Compound & Space group & Theory & Result \\
\hline
YCrOTe2 & C2/m & DFT (r2SCAN) & average Bader charge of Y 2.08 e; average Bader charge of Cr 1.12 e; average Bader charge of O -1.42 e; average Bader charge of Te -0.89 e \\
Cu$_{5}$ZnSi & Cmcm & DFT (r2SCAN) & ρλ along the worst axis 17.5 ×10⁻¹⁶ Ω m² \\
CoRh$_{2}$IrO$_{8}$ & P2/m & r²SCAN+U & distance between the nearest cobalt and oxygen atoms 1.89 Å; distance between the nearest iridium and oxygen atoms 1.90 Å; distance between the nearest rhodium and oxygen atoms 1.95 Å \\
Ag2CuBrCl2 & Cmc21 & r²SCAN+rVV10 & Bader volume averaged over Ag sites 20.4 Å3; Bader volume averaged over Cu sites 13.2 Å3; Bader volume averaged over Br sites 29.0 Å3; Bader volume averaged over Cl sites 26.3 Å3 \\
Cu$_{2}$NiSnSe$_{4}$ & C2 & DFT (r2SCAN) & stiffness coefficient c$_{11}$ 94.4 GPa; stiffness coefficient c$_{12}$ 49.7 GPa; stiffness coefficient c$_{13}$ 40.8 GPa; stiffness coefficient c$_{22}$ 80.4 GPa; stiffness coefficient c$_{23}$ 57.3 GPa; stiffness coefficient c$_{33}$ 103 GPa \\
K2MoBr4F2 & Fmmm & r²SCAN+U+rVV10 & E$_{f}$ -1.83 eV per atom \\
ScIr$_{4}$Sn$_{6}$ & I-42m & DFT (r2SCAN) & distance between the nearest iridium and tin atoms 2.58 Å; distance between the nearest scandium and iridium atoms 3.12 Å \\
YTiRh$_{2}$ & P4/mmm & DFT (r2SCAN) & Y 4d PDOS per atom integrated over occupied states 2.1; occupied Y 4d band center relative to the Fermi level -2.49 eV; Ti 3d PDOS per atom integrated over occupied states 2.7; occupied Ti 3d band center relative to the Fermi level -2.80 eV; Rh 4d PDOS per atom integrated over occupied states 8.3; occupied Rh 4d band center relative to the Fermi level -2.98 eV \\
Cs$_{2}$NaNpF$_{6}$ & Fm-3m & DFT (r2SCAN) & size of the spin moment per neptunium atom with spin-orbit interaction included 3.29 μB; net spin moment with SOC 3.88 μB per formula unit \\
C$_{16}$H$_{22}$O$_{10}$Pb$_{2}$ & P-1 & r²SCAN+SOC & spin splitting ΔE$_{VB}$ 0.00 meV; valence-band spin-splitting coefficient α 0.00 eV Å; magnitude of the conduction-band spin splitting 0.00 meV; conduction-band spin-splitting coefficient α 0.00 eV Å \\
Cs$_{4}$PuO$_{5}$ & I4 & r²SCAN+U & Bader volume averaged over Cs sites 35.0 Å3; Bader volume averaged over Pu sites 17.1 Å3; Bader volume averaged over O sites 17.2 Å3 \\
Na$_{2}$UHf$_{2}$Se$_{6}$ & C2/m & r²SCAN+rVV10 & E$_{f}$ -1.51 eV per atom \\
Sr$_{2}$P$_{2}$S$_{6}$·10H$_{2}$O & P-1 & r²SCAN+rVV10 & distance to the convex hull 25 meV per atom; cohesive energy 3.76 eV per atom; volumetric mass density 2.20 g/cm^3 \\
Nb5Mo4Pt & P4/mmm & DFT (r2SCAN) & DOS(E$_{F}$) 0.75 per eV per atom \\
CaLa$_{2}$Mg & P4mm & DFT (r2SCAN) & volume per atom 35.6 Å³ per atom \\
TiNiPdPt & I-4m2 & DFT (r2SCAN) & DOS(E$_{F}$) 0.56 per eV per atom \\
BaSrMg2 & Fm-3m & DFT (r2SCAN) & average Bader charge of Ba 0.88 e; average Bader charge of Sr 1.14 e; average Bader charge of Mg -1.01 e \\
Sr$_{5}$Ag$_{2}$Sn & I4/mcm & DFT (r2SCAN) & N(E$_{F}$) with SOC 0.51 per eV per atom \\
Ca$_{3}$AgGe$_{3}$ & C2/m & DFT (r2SCAN) & Ag 4d PDOS per atom integrated over occupied states 9.8; occupied Ag 4d band center relative to the Fermi level -5.20 eV; Ge 4s PDOS per atom integrated over occupied states 1.6; occupied Ge 4s band center relative to the Fermi level -8.41 eV; Ge 4p PDOS per atom integrated over occupied states 3.7; occupied Ge 4p band center relative to the Fermi level -2.25 eV \\
LaVGe$_{3}$ & P6$_{3}$/mmc & DFT (r2SCAN) & E$_{f}$ -0.64 eV per atom \\
MgSn4As5 & P3m1 & r²SCAN+rVV10 & average Bader charge of Mg 1.59 e; average Bader charge of Sn 0.71 e; average Bader charge of As -0.88 e \\
Rb$_{3}$PaSe$_{4}$ & Cmmm & r²SCAN+rVV10 & m$_{e}$*[001] 2.8 m₀ \\
NbCuGa$_{2}$ & P4/mmm & DFT (r2SCAN) & abs. cross section per particle volume (small sphere in water, 400–700 nm) 11 μm²/μm³; abs. cross section per particle volume (small sphere in water, 700–1350 nm) 7.5 μm²/μm³ \\
LiBa$_{2}$CuP$_{2}$ & P-6m2 & hybrid DFT (HSE06) & calculated band gap E$_{g}$ 0.99 eV \\